First-principles data

Crystal & Space group & System & Theory & Remark & Result \\
\hline
MnV$_{5}$B$_{8}$ & C2, No. 5 & (100) in-plane biaxial strain of -1% & HSE06 & doubtful & net moment 0.21 μB per atom \\
Sc$_{5}$SiTe$_{4}$ & I4/m, No. 87 & - & PBEsol & without LO-TO splitting & top optical phonon 367 cm⁻¹ \\
CsLiZrF$_{6}$ & P312, No. 149 & (0001) in-plane biaxial strain of +1.5% & GW (G₀W₀@r²SCAN) & - & theoretical band gap 10.76 eV \\
Ba4Sn3O10 & I4/mmm & - & SevenNet-0 (machine-learned potential) & - & lowest optical phonon at the zone centre (negative if imaginary) 52.71 cm⁻¹ \\
CaPbTe$_{2}$ & P4/mmm, No. 123 & - & vdW-DF-cx & doubtful: the differences between the cells may be largely numerical noise or rounding & shear modulus (Hill average) 27.24 GPa; Young's modulus (Hill average) 68.73 GPa; elastic constant C11 82.51 GPa; elastic constant C12 52.28 GPa; elastic constant C13 11.57 GPa; elastic constant C33 116.7 GPa \\
Mg$_{3}$S$_{2}$Se & R3m, No. 160 & - & PET-OMat-S (machine-learned potential) & - & shear modulus (Hill average) 17.30 GPa; Young's modulus (Hill average) 46.57 GPa; elastic constant C11 75.84 GPa; elastic constant C12 41.63 GPa; elastic constant C13 34.80 GPa; elastic constant C33 79.15 GPa \\
Sc$_{2}$RuAu & Fm-3m, No. 225 & with the lattice vectors of Sc$_{2}$RuPd & OFR2 & - & density of states within about 0.2 eV of the Fermi level 0.537 states/eV per atom; mean Fermi velocity 6.020 10⁵ m/s \\
C7Si & P-4m2 & - & r2SCAN & - & density 3.451 g/cm³; mean distance to the nearest neighbour 1.612 Å; lattice constant a 2.649 Å; lattice constant c 7.690 Å; mean distance from the C site to its 4 nearest neighbours 1.618 Å \\
ordered MoReS$_{3.5}$Se$_{0.5}$ & P3m1, No. 156 & - & HSE06+D3(BJ) & - & volume 16.9 Å³ per atom \\
RuAgCo & P3m1, No. 156 & with the lattice vectors of RuIrCo & TM & - & density of states within about 0.2 eV of the Fermi level 0.832 states/eV per atom; spin polarisation near the Fermi level -19.63 %; largest spin moment on one atom 1.767 μB \\
YCuS$_{2}$ & C2/m, No. 12 & - & PBEsol & - & hole mass (harmonic mean over directions) 0.513 m_e; shear modulus (Hill average) 34.02 GPa; Young's modulus (Hill average) 88.23 GPa; Poisson's ratio (Hill average) 0.297; longitudinal speed of sound in a polycrystal 5.081 km/s \\
CuSbAs$_{2}$ & I-42d, No. 122 & (001) in-plane biaxial strain of +3% & r2SCAN & - & lattice constant a 5.943 Å; lattice constant c 11.26 Å; density 5.599 g/cm³; mean distance to the nearest neighbour 2.465 Å; shortest distance from Sb to its first shell of neighbours 2.678 Å; longest distance from Sb to its first shell of neighbours 2.678 Å \\
In4SeS & R-3m & - & PBEsol & - & density of states within about 0.4 eV of the Fermi level 0.354 states/eV per atom \\
Ni$_{3}$AgSn$_{3}$ & Cm, No. 8 & - & MACE-MPA-0 (machine-learned potential) & without LO-TO splitting & top optical phonon 221 cm⁻¹ \\
Ag$_{2}$ZnCl$_{4}$ & Aem2, No. 39 & - & r2SCAN & - & theoretical band gap 2.12 eV \\
ordered HfS$_{1.5}$Se$_{0.5}$ & Cm, No. 8 & - & HSE06+D3(BJ) & - & theoretical band gap 1.85 eV \\